First-principles data

When N on the O site in zinc monoxide (charge state -1) is calculated with PBEsol, the d(N–Zn) for the 4 closest Zn atoms is 1.90 Å and the force constant k of the N–Zn stretch (4 nearest Zn atoms) is 10.3 eV/Å².